DFT results

When CuTeSeCl (P21/c) is calculated with r²SCAN+D4, the mean electron mass is 1.06 m_e.

We ran r²SCAN on ScOs (Pm-3m) and found that its net moment is 0.00 μB/atom.

When YCoH4 (Cmcm) is calculated with r²SCAN, the volume is 8.2 Å³/atom.

When In1 S1 (I4/mmm) is calculated with HSE06, the calculated band gap is 0.62 eV. Measurements on In1 S1 (orthorhombic, Pnnm) find a band gap of 2.07 eV (4.2 K).

When ScGaAl2 (P4/mmm) is calculated with r²SCAN, the calculated band gap is 0.00 eV.

We ran LDA on F1 Mo1 O3 Rb1 (Cm) and found that its net moment is 0.00 μB/atom.

When In2 Mg2 S5 (P3̄m1) is calculated with optB86b-vdW, the density is 3.61 g/cm³ and the energy above competing phases is 28 meV/atom.

When Cu4 Sr3 (R3̄m) is calculated with r²SCAN+rVV10, the density is 4.60 g/cm³, the energy above competing phases is 17 meV/atom, the cohesive energy is 3.22 eV/atom and the states at Fermi level is 0.49 per eV per atom.